Computed values

crystal; symmetry; case; theory; remark; hole mass (harmonic mean over directions) [m_e]
BaHfSi₃O₉; P6̄c2; under biaxial strain of +1.6% in the (0001) plane; BLYP; doubtful; 2.748